First-principles data

amorphous indium-gallium oxide (2:1 In:Ga), 48 In atoms, defect-free, quenched sample 5 by r2SCAN meta-GGA (remark: not checked against measurements; a learned potential made the glass) -> mean initial-state ΔE_B(In 1s) for the 15 sites with In–O coordination number 5 (zero at the mean of all In sites) 0.16 eV, mean initial-state ΔE_B(In 1s) for the 29 sites with In–O coordination number 6 (zero at the mean of all In sites) -0.07 eV, mean initial-state ΔE_B(In 1s) for the 3 sites with In–O coordination number 7 (zero at the mean of all In sites) -0.14 eV